Calculated properties

Crystal; System; Theory; Remark; Binding energy against the free atom (positive if bound) [eV]
single Ni adatom supported on a MoTe2 monolayer sheet; no chemical reaction with the support; HSE06+D3(BJ)//r2SCAN+rVV10; "the same calculation in r2SCAN+rVV10 missed its lab check; an atom lies within the surface"; 3.17
a single Ir adatom on Al(111); including any reaction with the surface; DFT (PBEsol); "the same calculation in r2SCAN+rVV10 missed its lab check; it reacts with the surface, and a lower structure may well be missing"; 9.41
Mg/β-Si3N4(0001) (single adatom, clean surface); no chemical reaction with the support; r2SCAN+rVV10; "this method missed its lab check; the intact adatom is only metastable; the surface is metastable, as it has a lower form"; 3.62
single Al adatom on Mo(110)-(2×1)-O with 0.5 ML of O in threefold hollow sites; surface reaction allowed; RPBE; "the same calculation in r2SCAN+rVV10 missed its lab check; it reacts with the surface, and a lower structure may well be missing"; 2.78
single Bi adatom supported on a MoSe2 monolayer sheet; no chemical reaction with the support; r2SCAN+rVV10; this method missed its lab check; 0.33
a single Mn adatom on bare RuAl(110); unreacted with the surface; DFT (PBEsol); the same calculation in r2SCAN+rVV10 missed its lab check; 3.89
a single Cu adatom on bare C54-TiSi2(001); including any reaction with the surface; r2SCAN+rVV10; "this method missed its lab check; may include a change of the surface itself; it reacts with the surface, and a lower structure may well be missing; the thin slab distorts; the surface is metastable, as it has a lower form"; 5.06